Calculated properties

## zinc-blende InAs
PBEsol (partly with r2SCAN force constants) + 3- and 4-phonon and isotope scattering results
remark: not checked against measurements; the host's gap nearly or wholly closes in this functional
⟨τ_ph⁻¹⟩ (0.5 THz, 300 K): 3.2 ns⁻¹
⟨τ_ph⁻¹⟩ (1 THz, 300 K): 7.5 ns⁻¹
⟨τ_ph⁻¹⟩ (1.5 THz, 300 K): 40 ns⁻¹
⟨τ_ph⁻¹⟩ (2 THz, 300 K): 110 ns⁻¹

## wurtzite ZnO (P63mc)
PBEsol (partly with r2SCAN force constants) + 3- and 4-phonon and isotope scattering results
remark: not checked against measurements
⟨τ_ph⁻¹⟩ (1.5 THz, 300 K): 13 ns⁻¹
⟨τ_ph⁻¹⟩ (2 THz, 300 K): 22 ns⁻¹
⟨τ_ph⁻¹⟩ (3 THz, 300 K): 77 ns⁻¹
⟨τ_ph⁻¹⟩ (4 THz, 300 K): 120 ns⁻¹

## MgO (Fm-3m, No. 225)
PBEsol (partly with r2SCAN force constants) + 3- and 4-phonon and isotope scattering results
remark: not checked against measurements
⟨τ_ph⁻¹⟩ (2 THz, 300 K): 53 ns⁻¹
⟨τ_ph⁻¹⟩ (3 THz, 300 K): 150 ns⁻¹
⟨τ_ph⁻¹⟩ (4 THz, 300 K): 300 ns⁻¹
⟨τ_ph⁻¹⟩ (6 THz, 300 K): 310 ns⁻¹
⟨τ_ph⁻¹⟩ (8 THz, 300 K): 350 ns⁻¹
⟨τ_ph⁻¹⟩ (12 THz, 300 K): 550 ns⁻¹

## ZnTe (F-43m)
HSE06 (partly with r2SCAN force constants) + 3- and 4-phonon and isotope scattering results
remark: not checked against measurements
⟨τ_ph⁻¹⟩ (0.5 THz, 300 K): 3.2 ns⁻¹
⟨τ_ph⁻¹⟩ (1 THz, 300 K): 6.7 ns⁻¹
⟨τ_ph⁻¹⟩ (1.5 THz, 300 K): 51 ns⁻¹
⟨τ_ph⁻¹⟩ (2 THz, 300 K): 69 ns⁻¹

## B3 AlP
PBEsol (partly with r2SCAN force constants) + 3- and 4-phonon and isotope scattering results
remark: not checked against measurements
⟨τ_ph⁻¹⟩ (1 THz, 300 K): 3.0 ns⁻¹
⟨τ_ph⁻¹⟩ (1.5 THz, 300 K): 5.9 ns⁻¹
⟨τ_ph⁻¹⟩ (2 THz, 300 K): 7.6 ns⁻¹
⟨τ_ph⁻¹⟩ (3 THz, 300 K): 37 ns⁻¹
⟨τ_ph⁻¹⟩ (4 THz, 300 K): 71 ns⁻¹
⟨τ_ph⁻¹⟩ (6 THz, 300 K): 87 ns⁻¹

## baddeleyite (ZrO2)
PBEsol (partly with r2SCAN force constants) + 3- and 4-phonon and isotope scattering results
remark: not checked against measurements; the host's anharmonic force constants fit less well than usual
⟨τ_ph⁻¹⟩ (1.5 THz, 300 K): 54 ns⁻¹
⟨τ_ph⁻¹⟩ (2 THz, 300 K): 86 ns⁻¹
⟨τ_ph⁻¹⟩ (3 THz, 300 K): 170 ns⁻¹
⟨τ_ph⁻¹⟩ (4 THz, 300 K): 270 ns⁻¹
⟨τ_ph⁻¹⟩ (6 THz, 300 K): 480 ns⁻¹
⟨τ_ph⁻¹⟩ (8 THz, 300 K): 710 ns⁻¹

## zinc-blende GaP (F-43m, No. 216)
HSE06 (partly with r2SCAN force constants) + 3- and 4-phonon and isotope scattering results
remark: not checked against measurements
⟨τ_ph⁻¹⟩ (0.5 THz, 300 K): 0.73 ns⁻¹
⟨τ_ph⁻¹⟩ (1 THz, 300 K): 5.0 ns⁻¹
⟨τ_ph⁻¹⟩ (1.5 THz, 300 K): 3.4 ns⁻¹
⟨τ_ph⁻¹⟩ (2 THz, 300 K): 3.5 ns⁻¹
⟨τ_ph⁻¹⟩ (3 THz, 300 K): 24 ns⁻¹

## cubic BAs
HSE06 (partly with r2SCAN force constants) + 3- and 4-phonon and isotope scattering results
remark: not checked against measurements
⟨τ_ph⁻¹⟩ (1.5 THz, 300 K): 3.4 ns⁻¹
⟨τ_ph⁻¹⟩ (2 THz, 300 K): 7.0 ns⁻¹
⟨τ_ph⁻¹⟩ (3 THz, 300 K): 7.5 ns⁻¹
⟨τ_ph⁻¹⟩ (4 THz, 300 K): 4.8 ns⁻¹
⟨τ_ph⁻¹⟩ (6 THz, 300 K): 3.5 ns⁻¹
⟨τ_ph⁻¹⟩ (8 THz, 300 K): 8.4 ns⁻¹

## beta-Si3N4
r2SCAN + 3- and 4-phonon and isotope scattering results
remark: not checked against measurements; this method makes the pure crystal's conductivity far too high
⟨τ_ph⁻¹⟩ (2 THz, 300 K): 6.0 ns⁻¹
⟨τ_ph⁻¹⟩ (3 THz, 300 K): 13 ns⁻¹
⟨τ_ph⁻¹⟩ (4 THz, 300 K): 17 ns⁻¹
⟨τ_ph⁻¹⟩ (6 THz, 300 K): 38 ns⁻¹
⟨τ_ph⁻¹⟩ (8 THz, 300 K): 52 ns⁻¹
⟨τ_ph⁻¹⟩ (12 THz, 300 K): 86 ns⁻¹